Simulation summary

[r²SCAN] Ga4Rh2IrSr [R-3m]: lattice constant a = 4.206 Å, lattice constant c = 27.97 Å
[HSE] BiTl2NaI6 [R3], Te_I (site 1 of 2), 1/18 substitution: lattice constant a = 8.458 Å, lattice constant c = 21.65 Å, mean distance from the doped site to its 4 nearest neighbours = 3.236 Å, change in volume per atom = -0.699 %
[r²SCAN] In4S3Se3 [C2]: lattice constant a = 11.73 Å, lattice constant b = 6.765 Å, lattice constant c = 7.235 Å
[r²SCAN] TiPtNiZn [I-4m2]: lattice constant a = 3.853 Å, lattice constant c = 7.285 Å
[HSE] InGa3Al2N6 [C2]: lattice constant a = 10.11 Å, lattice constant b = 4.537 Å, lattice constant c = 6.406 Å, density = 5.500 g/cm³, mean distance to the nearest neighbour = 1.921 Å, β of the conventional cell = 108.2 °
[r²SCAN] WPd3Cu2 [P4/mmm]: lattice constant a = 2.765 Å, lattice constant c = 10.86 Å
[HSE06+D3] SnHf4S10 [C2/m]: lattice constant a = 13.60 Å, lattice constant b = 3.619 Å, lattice constant c = 14.01 Å, density = 5.557 g/cm³, mean distance to the nearest neighbour = 2.522 Å, β of the conventional cell = 91.56 °
[GGA-PBEsol] NiPdMn2Sb2 [R3m], +2% biaxial epitaxial strain on (0001), i.e. {111} referred to the cubic parent cell: lattice constant a = 4.294 Å, lattice constant c = 20.43 Å
[r²SCAN] CoIr3 [P-6m2], Fe_Ir (next to 12 Ir), 1/27 substitution: lattice constant a = 2.698 Å, lattice constant c = 8.568 Å, mean distance from the doped site to its 12 nearest neighbours = 2.696 Å, change in volume per atom = -0.378 %
[r²SCAN] GaCd2CuTe4 [I-42m], In_Cd, 1/8 substitution: lattice constant a = 6.291 Å, lattice constant c = 12.73 Å, mean distance from the doped site to its 4 nearest neighbours = 2.851 Å, change in volume per atom = 1.158 %
[r²SCAN] RhRuZr4 [P4/mmm]: lattice constant a = 3.296 Å, lattice constant c = 10.57 Å, density = 8.228 g/cm³, mean distance to the nearest neighbour = 2.839 Å, shortest distance between two atoms = 2.833 Å
[HSE] magnesium sesquicarbide (Mg2C3) [P2_1/c], F_C (2-fold site), 1/18 substitution: lattice constant a = 5.311 Å, lattice constant b = 6.428 Å, lattice constant c = 3.686 Å, mean distance from the doped site to its 2 nearest neighbours = 1.699 Å, change in volume per atom = 0.545 %
[r²SCAN] NiCo3Ir [Cm]: lattice constant a = 4.460 Å, lattice constant b = 2.574 Å, lattice constant c = 10.35 Å, density = 12.08 g/cm³, mean distance to the nearest neighbour = 2.493 Å, mean distance from Ir to its 12 nearest neighbours = 2.595 Å
[r²SCAN] ilmenite-type magnesium metagermanate [R-3], Zn_Ge, 1/8 substitution: lattice constant a = 4.964 Å, lattice constant c = 13.73 Å, mean distance from the doped site to its 6 nearest neighbours = 2.004 Å, change in volume per atom = 0.791 %
[r²SCAN] Cs2Po5 [C2/m]: lattice constant a = 12.30 Å, lattice constant b = 9.870 Å, lattice constant c = 6.173 Å, density = 6.681 g/cm³, mean distance to the nearest neighbour = 3.347 Å, β of the conventional cell = 119.6 °
[HSE] barium indate (Ba2In2O5) [C2/m]: lattice constant a = 11.87 Å, lattice constant b = 4.312 Å, lattice constant c = 6.372 Å, β of the conventional cell = 108.3 °